* bare In0.5Ga0.5As(110), surface As atom (bonded to Ga and In, and to N of the adsorbate; 1.2 Å above the adsorbate-free surface's top heavy atom) beside reacted NF3 (split into F2N (on As) and F (on Ga and In)), coverage 0.69 per nm²: PBEsol ΔSCF on r²SCAN+rVV10 geometries (remark: its lab check passed, but had no case like this; the alloy is an ordered stand-in; other products may be lower) As 3d5/2 CLS relative to the substrate component 0.49 eV